Calculated properties

[PBEsol] rhombohedral tin sesquiselenide (space group R-3, no. 148): ΔHf = -0.3 eV per atom
[r2SCAN+D3(BJ)] B3N2P (space group Fmm2), at 1 GPa: unit cell dimension a = 2.700 Å, lattice constant b = 6.892 Å, length of lattice vector c = 14.38 Å, density = 2.269 g/cm³, mean NN distance = 1.507 Å, shortest center-to-vertex distance in the P coordination polyhedron = 1.745 Å
[PBEsol] triclinic InGa3Al2As2Sb4 (space group P1, no. 1), P1 order with 50% unlike pairs: theoretical bandgap = 0.3 eV
[LDA] orthorhombic MnRhAsO (space group Pmmn, no. 59), spins up-up-down-down: largest local magnetic moment (spin contribution) = 2.842 μB
[HSE06] tetragonal HfZrTi2Ni2Ru2 (space group P-4m2, no. 115): min. optical phonon freq. at Γ (imag. as negative) = 26.86 cm^-1
[WC] cubic CrAl (space group Fd-3m, no. 227): ΔHf = -0.1 eV per atom
[BEEF-vdW] tetragonal Mn3Co4Ge (space group P4/mmm, no. 123): electronic density of states near the Fermi level (within about 0.4 eV) = 0.671 states/eV per atom, spin polarisation near the Fermi level = 68.15 %, largest local magnetic moment (spin contribution) = 3.090 μB
[SCAN] hexagonal CoGaO3 (space group P63/mmc, no. 194): hole effective mass (harmonic mean over directions) = 4.917 m_e
[rev-vdW-DF2] monoclinic TaRe3S5Te3 (space group Pm, no. 6): ΔHf = -0.5 eV per atom
[HSE06] LiCuZnHfS4 (space group P222), -2% uniaxial strain along [010]: CBM effective mass = 0.50 m_e
[r²SCAN] rhombohedral K3TaSeTe3 (space group R3m, no. 160): CBM effective mass = 1.00 m_e
[PBEsol+DMFT] tetragonal CaNiO2 (space group P4/mmm, no. 123): largest lasting magnetic moment of any d shell in the paramagnetic regime = 1.754 μB, largest equal-time local magnetic moment of any d shell = 1.830 μB